## K2NaLiAg4I8 (space group P222, orthorhombic)
DFT (PBEsol) results
hole mass (harmonic mean over directions): 0.509 m_e
median energy of the optical transitions: 5.748 eV

## Ti3SiC (space group Pnma, orthorhombic), (001) slab, 5.9 Å film
N12 results
work function: 3.69 eV

## K3CuC4N4 (space group R3c, rhombohedral)
hybrid DFT (HSE06) results
computed widest gap near the Fermi level: 5.659 eV
computed gap between filled and empty levels: 5.659 eV

## TiTa2AlC2 (space group P63/mmc), Si substituting for Al, 1 in 8
DFT (r2SCAN) results
substitution energy: 0.30 eV